First-principles data

Within harmonic transition-state theory on rev-vdW-DF2, the reaction RuCp2* + H* → Ru(Cp)* + CpH* on Ru(0001) (remark: this method missed its lab check on barriers; the path may rise further; only an estimate, as no saddle converged) is found to have a log10 of the site-normalized forward rate constant in s⁻¹ at unit coverages, 200 °C of 1.7, a log10 of the site-normalized forward rate constant in s⁻¹ at unit coverages, 300 °C of 3.5, a log10 of the site-normalized forward rate constant in s⁻¹ at unit coverages, 400 °C of 4.8 and a common logarithm of the rate constant of the back reaction in s⁻¹ per site, at 300 °C and unit coverages of -10.0.